formula & symmetry & system & theory & remark & magnetic moment per atom [Bohr magnetons per atom] \\
\hline
WCo$_4$Al$_3$ & I4/mmm & on the lattice of WRu4Al3 & r2SCAN+rVV10 & - & 0.40 \\
K$_2$VMnF$_6$ & Fm-3m & - & LDA & - & 0.20 \\
Fr2MoOCl5 & I4mm & - & HSE06 & - & 0.11 \\
MnPb2 & I4/mcm & +3% shear strain between [110] and [001] & r2SCAN & - & 0.00 \\
MgV$_2$Br$_6$ & C2/m & - & HISS & not the ground state & 0.67 \\
MnAu$_5$ & Cmmm & - & WC & - & 0.73 \\
AlB2-type CrB2 & P6/mmm & +0.75% shear strain between [1-100] and [11-20] & PBEsol & - & 0.19 \\
MgMnC2O6 & R-3 & -1.5% biaxial strain in the (10-10) plane & r2SCAN & - & 0.50 \\
Co$_7$Cu & Fm-3m & - & PBEsol+SOC & - & 1.41 \\
PtNi$_5$ & P4/mmm & - & HSEsol & - & 0.75 \\
Ir$_2$CoNi & C2/m & +0.75% uniaxial strain along [100] & PBEsol & - & 0.58 \\
HfNiRhIn & F-43m & on the lattice of HfRuRhIn & r2SCAN & - & 0.00 \\
Mn$_2$AlSi & P4/mmm & - & PBEsol & - & 0.63 \\
TaCo2In & Fm-3m & - & r2SCAN & - & 0.50 \\
PdNi$_2$Al & P4/mmm & at 7.5 GPa & LDA (VWN) & - & 0.10 \\
CrMoSi$_4$C$_6$ & P3m1 & - & BLYP & - & 0.17 \\
Zr$_2$MnB$_4$ & Immm & - & WC & - & 0.29 \\
Ag$_2$CoSn & P6$_3$/mmc & - & BLYP & doubtful & 0.00 \\
Co$_3$AgC & Pm-3m & - & TASK & - & 0.94 \\
FeTe (iron(II) telluride) & P6$_3$/mmc & - & LDA & - & 1.06 \\
YTi2Mn3 & P4/mmm & - & PBEsol & - & 0.59 \\
ordered Co$_2$Si$_{0.25}$Ge$_{0.75}$ & Pm-3m & - & r2SCAN & doubtful & 0.48 \\
MoMn2Pt & P4/mmm & on the lattice of CrMn2Pt & PBEsol & - & 0.40 \\
Fe$_3$CuNi$_2$Ge$_2$ & Fmmm & - & PBEsol & - & 0.72 \\